DFT results

When the decomposition of CO* into C* and O* over Ru(0001) with a pre-existing adlayer of 9.8 CO/nm² (lateral cell area: 1.02 nm²) is calculated with rev-vdW-DF2 (remark: this method missed its lab check on clean surfaces' barriers), the E_a from the adsorbed reactant is 2.47 eV, the reverse activation barrier from the separately adsorbed products is 1.95 eV, the transition-state energy relative to the gas-phase reactant is 0.73 eV and the coverage-induced shift of the transition-state energy from its clean-surface value, both relative to the gas phase is 0.73 eV.